When the (110) surface of WGeAs (space group C2/m) (12.1 Å film) is calculated with TPSS, the theoretical bandgap energy is 0.0 eV.